aluminum antimonide in #119, (100) face, 21.7 Å film | rev-vdW-DF2 (remark: doubtful: it includes the strain energy of another functional's geometry) | surface energy: 0.6 J/m²